First-principles data

According to r2SCAN+rVV10 with HSE06 band edges, Hf_Bi in BiSbTe3 [P2/m, no. 10] (remark: further charges may be stable) has a donor level (+/0) above E_v of 0.63 eV and a donor level (+/0) below E_c of 0.00 eV. At the hybrid DFT (HSE06) level, N on O's site in Hf7ZrO16 [P-1] (site 2i at 0.39 0.85 0.98) (remark: further charges may be stable) shows a transition level (3+/+) above E_v of 1.29 eV, a transition level (3+/+) below E_c of 4.29 eV, a transition level (+/−) above E_v of 1.51 eV and a transition level (+/−) below E_c of 4.08 eV. According to r2SCAN with HSE06 band edges, H_i in Sr6Al7O16F [I-42d, no. 122] has a transition level (+/−) above E_v of 3.67 eV and a transition level (+/−) below E_c of 1.59 eV. At the r2SCAN with HSE06 band edges level, Zn_S in 4H-zinc sulphide (on the 2a site, fractional coordinates 0, 0, 0.19) (remark: further charges may be stable) shows a double donor level (2+/+) above E_v of 1.74 eV, a double donor level (2+/+) below E_c of 1.66 eV, a donor level (+/0) above E_v of 1.99 eV, a donor level (+/0) below E_c of 1.41 eV, an acceptor level (0/−) above E_v of 2.78 eV and an acceptor level (0/−) below E_c of 0.63 eV. At the PBE0 level, the Zn_Ga–Zn_Ga center in monoclinic gallium(III) oxide (remark: the host may rearrange around Zn_Ga–Zn_Ga(+1)) shows a donor level (+/0) above E_v of 1.38 eV. At the hybrid DFT (HSE06) level, N_O in ordered Cd0.25Zn0.75O [Pmn2_1, no. 31] (on the 2a site, fractional coordinates 0, 0.16, 0.58) (remark: further charges may be stable) shows an acceptor level (0/−) above E_v of 1.36 eV and an acceptor level (0/−) below E_c of 0.63 eV. At the r2SCAN+rVV10 with HSE06 band edges level, interstitial H in Cu2CdGeTe3S [Cm] (remark: further charges may be stable) shows a transition level (+/−) above E_v of 0.72 eV and a transition level (+/−) below E_c of 0.04 eV. At the r2SCAN with HSE06 band edges level, Co_i in polar orthorhombic zirconium dioxide (remark: further charges may be stable) shows a transition level (4+/3+) above E_v of 0.54 eV, a transition level (4+/3+) below E_c of 4.96 eV, a triple donor level (3+/2+) above E_v of 1.95 eV, a triple donor level (3+/2+) below E_c of 3.55 eV, a double donor level (2+/+) above E_v of 2.59 eV and a double donor level (2+/+) below E_c of 2.91 eV.